{"compound": "Co2 H2 Th1", "space_group": "P6/mmm", "method": "r²SCAN", "remark": "without LO-TO splitting", "highest Γ-point phonon frequency [1/cm]": 1208}
{"compound": "Co1 Cu1 Ni1 Pt1", "space_group": "Pmmm", "method": "SevenNet-l3i5 (machine-learned potential)", "remark": "without LO-TO splitting", "highest Γ-point phonon frequency [1/cm]": 248}
{"compound": "Al2 C2 Hf3 Ti1", "space_group": "P3m1", "method": "PET-MAD-S 1.6 (machine-learned potential)", "remark": "without LO-TO splitting", "highest Γ-point phonon frequency [1/cm]": 621}
{"compound": "YLuAl2O6", "space_group": "P-3m1", "system": "-1.2% biaxial strain in the (0001) plane", "method": "MACE-MPA-0 (machine-learned potential)", "remark": "without LO-TO splitting", "highest Γ-point phonon frequency [1/cm]": 806}
{"compound": "GaSb3SeTe5", "space_group": "Pm", "method": "PET-OMat-S+D3(BJ) (machine-learned potential)", "remark": "without LO-TO splitting", "highest Γ-point phonon frequency [1/cm]": 176}
{"compound": "Ga1 In3 Se2 Te2", "space_group": "P3m1", "method": "r²SCAN+rVV10", "remark": "without LO-TO splitting", "highest Γ-point phonon frequency [1/cm]": 251}
{"compound": "Zr3Ti3Hg2", "space_group": "R32", "method": "PET-OMat-S (machine-learned potential)", "remark": "without LO-TO splitting", "highest Γ-point phonon frequency [1/cm]": 267}
{"compound": "ordered Hf0.5Ti0.5O2", "space_group": "I41/amd", "method": "PBEsol", "remark": "without LO-TO splitting", "highest Γ-point phonon frequency [1/cm]": 915}
{"compound": "Ca1 Ge1 Mg5 O2 Sn1", "space_group": "Amm2", "method": "PBEsol", "remark": "without LO-TO splitting", "highest Γ-point phonon frequency [1/cm]": 417}
{"compound": "Al1 N2 Nb1", "space_group": "P-3m1", "system": "-1.2% biaxial strain in the (0001) plane", "method": "r²SCAN", "remark": "without LO-TO splitting", "highest Γ-point phonon frequency [1/cm]": 736}
{"compound": "WP", "space_group": "I41md", "method": "r²SCAN", "remark": "without LO-TO splitting", "highest Γ-point phonon frequency [1/cm]": 454}
{"compound": "In2Ga2SSe3", "space_group": "P3m1", "method": "PET-MAD-S 1.6+D3(BJ) (machine-learned potential)", "remark": "without LO-TO splitting", "highest Γ-point phonon frequency [1/cm]": 303}
{"compound": "B1 K1 Mg1 O3", "space_group": "P63/mmc", "method": "MACE-MPA-0 (machine-learned potential)", "remark": "without LO-TO splitting", "highest Γ-point phonon frequency [1/cm]": 1112}
{"compound": "B2 CoGa", "system": "-1.2% uniaxial strain along [110]", "method": "PET-OMAD-S (machine-learned potential)", "remark": "without LO-TO splitting", "highest Γ-point phonon frequency [1/cm]": 242}
{"compound": "K3 Nb2 O9 Ta1", "space_group": "P4mm", "method": "MACE-MPA-0 (machine-learned potential)", "remark": "without LO-TO splitting", "highest Γ-point phonon frequency [1/cm]": 832}
{"compound": "Co1 Mn2 Ni1", "space_group": "P4/mmm", "method": "PBE", "remark": "without LO-TO splitting", "highest Γ-point phonon frequency [1/cm]": 283}